DFT results

Crystal & Case & Method & Remark & Result \\
\hline
O on N's site with added H near the interface of Si3N4 on the polar faces of Al0.25Ga0.75N & 4.1 Å into the Al0.25Ga0.75N from interface 1, the metal face, (0001), of Al0.25Ga0.75N against Si3N4 & HISS & one site in one model; a metastable level in HSE06; the passivant doesn't stay bonded at the defect; its depth differs with its charge; the same calculation in HSE06 missed its lab check & (+2/+1) charge transition level above the VBM of Al0.25Ga0.75N 3.44 eV \\
N at the O site near the SiO2-on-Al0.25Ga0.75N polar-face interfaces & 2.2 Å into the amorphous SiO2 from interface 1, the metal face, (0001), of Al0.25Ga0.75N against SiO2, at a site bonded to 2 Si & HSE06 hybrid DFT & one site in one model; one charge is only metastable; includes a wider rearrangement of the stack; this method missed its lab check & (-1/-2) charge transition level above the VBM of Al0.25Ga0.75N 5.04 eV; trap depth below the Al0.25Ga0.75N conduction band edge, -1/-2 transition -1.32 eV; Fermi level above the amorphous SiO2 VBM at which charge states -1 and -2 have equal formation energy 6.04 eV; (-1/-2) charge transition level below the CBM of amorphous SiO2 1.43 eV \\